HSE gives Sr2CaBr6 (No. 62) a calculated direct band gap of 5.67 eV.

r2SCAN+U gives LiCoMnO4 (No. 91) a calculated direct band gap of 2.26 eV.

r²SCAN gives Na4MnOF4 (No. 160) a calculated direct band gap of 1.27 eV.

HSE06+D3 predicts that CuPt3O6 (Cmmm) has a calculated direct band gap of 0.20 eV and a theoretical density of 11.45 g cm⁻³.